Computed values

Formula & Symmetry & Case & Functional & WF [eV] \\
\hline
sulphotsumoite (Bi$_{3}$Te$_{2}$S) & - & (0001) slab, top layer S, then Bi & r2SCAN+rVV10 & 5.15 \\
HfAu(001) & P4/nmm, No. 129 & top layer Au, then Hf & r2SCAN meta-GGA & 4.69 \\
TbMn$_{6}$Sn$_{6}$(10$\bar{1}$0) & P6/mmm, No. 191 & top layer TbMn$_{2}$Sn$_{2}$, then 2 Sn & r2SCAN meta-GGA & 3.74 \\
YCoNiSi2 & I-4m2 & (103) surface, ending in Ni over Si & r2SCAN meta-GGA & 4.19 \\